DFT results

| formula | symmetry | case | theory | result |
|---|---|---|---|---|
| Co3Rh | P63/mmc | neutral interstitial carbon atom, 24-atom cell | vdW-DF | D(E) averaged from about 0.4 eV below to about 0.4 eV above E_F 1.133 states/eV per atom; spin polarization P close to the Fermi level -25.88 %; largest on-site spin moment 1.684 μB |
| (110)-oriented CuPdHf4 surface | P4/mmm | 11.2 Å film | HSEsol | work function Φ 3.85 eV |
| Al6CoRh3Ru2 | Fmmm | - | r²SCAN | a 5.918 Å; b-axis length 5.920 Å; c-axis length 17.69 Å |
| (001)-oriented RhAsTe surface | P213 | 12.3 Å film | r²SCAN | EA 4.71 eV |
| Cu2NiSi | Fmmm | - | r²SCAN | a 4.866 Å; b-axis length 4.869 Å; c-axis length 7.528 Å; ρ 7.965 g cm⁻³; average distance from each atom to its closest neighbor 2.433 Å; average bond length from Ni to its 12 closest atoms 2.511 Å |
| Ni5Pt2Fe2 | - | slab model of the (100) surface, about 12 Å thick (on the ordered crystal's own axes), with Mn for the outermost Ni | HISS | work function Φ 4.56 eV |
| (10-10)-oriented In3Pt2RhMg3 surface | P-62m | 6.7 Å film | GGA-PBEsol | work function Φ 4.19 eV |
| InRh4TiMg2 | P4/mmm | neutral titanium monovacancy, 32-atom cell | r2SCAN+D3(BJ) | D(E) averaged from about 0.4 eV below to about 0.4 eV above E_F 0.375 states/eV per atom |